RPA@PBEsol//r2SCAN+rVV10 predicts that HfCl4 adsorbed on OH-terminated amorphous SiO2 (4.1 OH nm⁻²) (not dissociated, surface concentration 0.69E14 cm-2) (remark: not checked against measurements; distant slab atoms move, so it may depend on the cell's size; one small patch, and a learned potential made the glass; the surface is metastable, as it has a lower form) has an E_ads (negative for stable adsorption) of -1.08 eV.